Computed values

Calculations on orthorhombic SrUO4 in Pbcm, orthorhombic with DFT (r2SCAN) yield a cell volume per atom of 14.9 Å³ per atom.

With r2SCAN+rVV10, we obtain for cubic Ba3BiI3 in Pm-3m, cubic an electron DOS effective mass of 1.1 m₀, a CB effective density of states at room temperature of 2.8e+19 cm⁻³, a splitting between the lowest and second-lowest conduction bands of 0.00 eV, a hole effective mass of 0.39 m₀, a hole density-of-states effective mass of 0.78 m₀ and a VB effective density of states at room temperature of 1.7e+19 cm⁻³.

With r2SCAN shifted to the HSE06 gap + SOC, we obtain for monoclinic CsBiMgSe3 in P2_1/m, monoclinic a calculated onset energy in excess of the band gap Eg of 0.23 eV, a direct-transition absorption onset at α = 10 × 10⁴ cm⁻¹ of 2.11 eV, a linear absorption coefficient (direct transitions, 589 nm) of 9.4 per μm and an ideal solar cell efficiency for a 0.5 μm thick absorber with direct absorption only of 21.0 %.

Calculations on rhombohedral CoGeF6 in R-3, rhombohedral with r2SCAN+U yield a C11 of 69.8 GPa, a C12 of -7.4 GPa, a C13 of 32.7 GPa, a C33 of 103 GPa, a C44 of 55.0 GPa and a C14 of -24.5 GPa.